DFT results

low-density amorphous structure of InGaZnO4 at 5.24 grams per cubic centimetre, O atom (bonded to 1 In and 3 Zn; 3.54 Å from the defect) at an O vacancy holding one H (charge +1; as H on metal; the missing O was bonded to 2 In and 2 Zn; nearest metals In at 2.2 Å, Zn at 2.3 Å, Zn at 3.2 Å, In at 3.3 Å and Ga at 3.5 Å) | LAK on r²SCAN geometries (remark: such values missed their lab check; a learned potential made the glass; includes a lasting rearrangement of the glass; the sign means little, as η is near 1) | quadrupole coupling C_Q of ¹⁷O: 1.77 MHz
HF adsorbed on fluorinated wurtzite ZnO(10-10), with 11.9 F per nm², coverage 0.75 per nm², intact | r²SCAN+rVV10 (remark: the surface is metastable, as it has a lower form; at best metastable, as a reacted form is lower in r2SCAN+rVV10) | net Bader charge on the adsorbate: -0.03 e | vacuum level shift on adsorption: -0.11 eV
a-HfO2 with a surface OH coverage of 6.7 per nm², bis(cyclopentadienyl)dimethylhafnium adsorbed on a full inhibitor layer of (dimethylamino)trimethylsilane (bound by SiMe3(NMe2) + H* → SiC3H9* + C2H7N; 2.5 per nm²), surface cell area 1.19 nm², p = 10 Pa | transition-state theory on ωB97M-V//r²SCAN+rVV10 (remark: not checked against measurements; one patch of a glass that a learned potential made; with estimated vibrations) | log10 of the equilibrium fractional coverage by the intact molecule, ignoring reactions (250 °C): -6.2
a free-standing (001) film of 8 cation layers cut from tetragonal (P42/nmc) ZrO2, indexed on a 3.6 × 3.6 × 5.2 Å cell, with 2 × (O replaced by 2 F) on each face per 26 Å² cell | r²SCAN+rVV10 (remark: not checked against measurements; the film left that phase as it relaxed, and what it became depends on the search) | mean cation Bader charge in cation layer 1 (counted from the surface, mean of both faces): 2.80 e | mean cation Bader charge in cation layer 2 (counted from the surface, mean of both faces): 2.69 e | mean cation Bader charge in cation layer 3 (counted from the surface, mean of both faces): 2.69 e | mean cation Bader charge in cation layer 4 (counted from the surface, mean of both faces): 2.69 e
MgO (Fm-3m, #225), knocked-on magnesium atom, one simulation of a primary knock-on atom with 6 bonds to oxygen, 0 K cell of 184 atoms, launched with 67.5 eV roughly 3° off [111] and 52° from head-on toward a bonded neighbor, launch line passing 0.2 Å from the oxygen atom 3.6 Å ahead | r2SCAN meta-GGA (remark: not checked against measurements) | energy stored in the relaxed damage: 10.05 eV
F-decorated O vacancy near the interface of amorphous Al2O3 on amorphous In3GaZn2O8, 2.6 Å from interface 1 on the amorphous In3GaZn2O8 side | HSE06 hybrid DFT (remark: one site in one model; the defect moves or rebonds away from this site; a lower structure may be missing; not checked against measurements) | binding energy (positive if bound) relative to interstitial F 5.9 Å into the amorphous In3GaZn2O8 (Fermi level at the VBM of amorphous In3GaZn2O8): 1.56 eV | binding energy (positive if bound) relative to interstitial F 5.9 Å into the amorphous In3GaZn2O8 (Fermi level at mid-gap of amorphous In3GaZn2O8): 1.56 eV
Ru_Mo in MoSi2(10-11) (hexagonal, Si termination, site depth 1.2 Å) | r²SCAN+rVV10 on rescaled rev-vdW-DF2 geometries (remark: the same calculation in rev-vdW-DF2 missed its lab check on pure metals) | substitution energy (Ru taken from solid Ru, Mo returned to solid Mo): -0.42 eV | segregation energy (from the like site 4.6 Å deep, negative if this site is favored): -0.56 eV
gas-phase ion-pair formation e⁻ + SnH(NMe2)2 → Sn(NMe2)2⁺ + H⁻ + e⁻ | B2GP-PLYP-D3(BJ)//ωB97X-D3(BJ) (remark: not checked against measurements) | thermochemical threshold energy at 0 K: 7.58 eV
perovskite SrTiO3 with 1 Zn for Sr in 4 formula units, stress-free, space group Pm, pseudocubic axes a ≤ b ≤ c | PBEsol on r²SCAN+rVV10 geometries (remark: not checked against measurements) | mean Born effective charge of Zn along a: 2.48 e | mean Born effective charge of Zn along b: 2.44 e | mean Born effective charge of Zn along c: 2.33 e | mean Born effective charge of Sr along a: 2.42 e | mean Born effective charge of Sr along b: 2.49 e | mean Born effective charge of Sr along c: 2.68 e
isolated neutral Be–Au diatomic system, lowest-energy state found, with respect to the isolated atoms | scalar-relativistic ωB97M-V (remark: not checked against measurements) | interaction energy (1 Å apart): 40.78 eV | interaction energy (1.1 Å apart): 25.00 eV | interaction energy (1.2 Å apart): 15.15 eV | interaction energy (1.3 Å apart): 8.847 eV | interaction energy (1.4 Å apart): 4.758 eV | interaction energy (1.5 Å apart): 2.092 eV
bare ruthenium(0001), reaction Ru(dmbd)(CO)3 → Ru(dmbd)(CO)2* + CO* (Ru(dmbd)(CO)3 = tricarbonyl(2,3-dimethylbutadiene)ruthenium) at a full inhibitor layer of trimethoxy(propyl)silane (bound by Si(nPr)(OMe)3 → SiC6H15O3* + ½ H2; 1.9 per nm²), less one molecule per cell,, surface cell area 1.57 nm², p = 10 Pa | transition-state theory on rev-vdW-DF2//r²SCAN+rVV10 (remark: not checked against measurements; from a constrained structure, not a true saddle; with estimated vibrations) | log10 of the net rate per site in s⁻¹, ignoring competing reactions (150 °C): 4.2 | log10 of the net rate per site in s⁻¹, ignoring competing reactions (250 °C): 4.1 | log10 of the net rate per site in s⁻¹, ignoring competing reactions (350 °C): 4.1
anatase cell of 16 TiO2 units in which lutetium replaces 2 of the titanium atoms and 1 oxygen atom is missing, relaxed to zero stress, lowest-energy configuration sampled, SG P1 | HSE06 on r²SCAN+rVV10 geometries (remark: not checked against measurements; 4f levels left out) | calculated band gap: 3.8 eV
a-SiO2 with a surface OH coverage of 4.1 per nm², tetrakis(dimethylamido)hafnium adsorbed on a full inhibitor layer of butanoic acid (bound by nPrCOOH + OH* → C4H7O2* + H2O; 3.4 per nm²), simulation cell cross-section 1.45 nm² | r²SCAN+rVV10 (remark: one patch of a glass that a learned potential made; the slab has a lower form) | shortest distance from the molecule's Hf to an inhibitor's H: 3.13 Å | height of the precursor's Hf above the undisturbed layer's top heavy atom: 0.0 Å | net Bader charge of the adsorbed molecule: 0.04 e
bare tungsten(110), MoO2Cl2 adsorbed on a full inhibitor layer of pyridine (bound by pyridine → C5H4N* + ½ H2; 4.7 per nm²), less one molecule per cell,, surface cell area 1.48 nm², p = 10 Pa | transition-state theory on rev-vdW-DF2//r²SCAN+rVV10 (remark: not checked against measurements; it binds more strongly between the inhibitors; the adsorbed precursor has a lower state, perhaps behind a barrier; the inhibitors move aside, over an unknown barrier; with estimated vibrations) | log10 of the equilibrium fractional coverage by the intact molecule, ignoring reactions (400 °C): 0.0
the aqueous oxidation of the Ge-Si bond of Ge(OH)2F-SiH3 (a cluster model of SiGe) by H2O2, 3 further explicit waters, etchant at 1 mol/L, multistep oxidation | ωB97M-V/SMD//B3LYP-D4 (remark: this method missed its lab check; no saddle was found, so a constrained structure stands in for it) | Gibbs energy of the first transition state relative to the separated reactants (Si-O forms, 25 °C): 31.7 kJ/mol
diamond cubic Si (Fd-3m), N on Si's site next to a vacancy of Si, net spin 0 μB at charge +1 and 1 μB at charge 0 | r2SCAN meta-GGA (remark: the carrier changes its orbital on the way; a real capture probably passes through an excited state; from an extrapolated curve; such barriers missed their lab check, and real ones can be far lower) | classical capture barrier from the configuration-coordinate curves (electron capture at charge +1): 0.80 eV
O on N's site in a stack of amorphous Al2O3 between TiN(001) electrodes, in the electrode's outer plane at interface 1, at a site bonded to 1 Al + 5 Ti, 8.6×10¹³ per cm² | r2SCAN meta-GGA (remark: one site in one model; includes a wider rearrangement of the stack; only its sign was checked against measurements) | shift of the electron barrier (positive if the effective work function rises): -0.05 eV
Ir(111) with one fcc-bound O atom per four top-layer Ir atoms (2×2 periodicity), C atom (bonded to H, O and 2 C) of intact adsorbed AlMe2(OiPr), adsorbed at a surface density of 0.98 × 10¹⁴ per cm² | RPBE ΔSCF on r²SCAN+rVV10 geometries (remark: not checked against measurements; at best metastable, as a reacted form is lower) | core-level C 1s binding-energy shift (relative to C bonded to H, O and 2 C in gaseous AlMe2(OiPr), after adding the adsorbate-free surface's work function): -1.07 eV
θ-Al2O3, defect pair of a H interstitial defect and a H interstitial defect, ground-state configuration in each charge state | r2SCAN meta-GGA (remark: not checked against measurements) | relaxation volume (charge 0): 6.2 Å³ | slope of the formation energy with tensile biaxial strain in the (001) plane (charge 0): -124 meV/% | slope of the formation energy with tensile strain under uniaxial stress along [100] (charge 0): -68 meV/%
Sr in place of Pb at the 180° domain wall on (100) in tetragonal PbTiO3, with a and b clamped to SrTiO3, charge 0, defect at (0, 0, 0) of the non-polar parent's cell, one defect per 65 Å² of wall, wall moving held flat | LDA on r²SCAN+rVV10 geometries (remark: not checked against measurements; may not be converged with the cell's length) | barrier for the wall to step through the defect (easier direction): 0.295 eV | barrier for the wall to step through the defect (harder direction): 0.397 eV | highest overall climb for the wall to pass the defect (easier direction): 0.465 eV | highest overall climb for the wall to pass the defect (harder direction): 0.473 eV | barrier for the same area of wall without the defect: 0.360 eV
calcium-doped HfO2 in the polar Pca2_1 phase, Ca on 3.12% of cation sites with compensating V_O on 1.56% of O sites, (111) epitaxial film, biaxial strain of +3%, alloy modelled by one Hf31CaO63 SQS, spatially uniform switching where the spacer layers turn polar and the polar layers turn into spacers | DFT-LDA (remark: the same calculation in r2SCAN+rVV10 missed its lab check; another path to the same state is lower; real films switch at far lower fields) | intrinsic coercive field from the path's steepest slope (forward): 16.2 MV/cm | intrinsic coercive field from the path's steepest slope (backward): 15.3 MV/cm
In-Ga-O in the amorphous phase (In:Ga at. ratio 1:5), O atom (bonded to 2 In and 2 Ga at 1.95 to 2.24 Å), quenched structure 2, no defects | LAK on r²SCAN geometries (remark: such values missed their lab check; a learned potential made the glass) | quadrupole coupling C_Q of ¹⁷O: 2.82 MHz
Cu(acac)2 adsorbed on bare Cu(111), non-dissociative adsorption, θ = 0.67 nm⁻² | rev-vdW-DF2 (remark: the same calculation in r2SCAN+rVV10 missed its lab check) | adsorption energy (negative if bound): -1.49 eV
one adsorbed zinc atom on the (0001) surface of Zn | r²SCAN+rVV10 (remark: this method missed its lab check on barriers) | hopping diffusion barrier in the easiest direction: 0.009 eV